Calculated properties

Formula, Space group, Theory, Calculated band gap [eV], experiment
cubic tin dioxide (SnO₂), "Fd3̄m, no. 227", HSE06, 3.3, "SnO2 (phase not stated): band gap 3.6 eV (bulk, approximate)"